R8 tin by LDA (VWN) -> density of states within about 0.2 eV of the Fermi level 0.211 states/eV per atom